At the GGA-PBE level, Ce₂TaPO₈ (space group #8) shows a mean first-shell distance at the Ce site of 2.474 Å.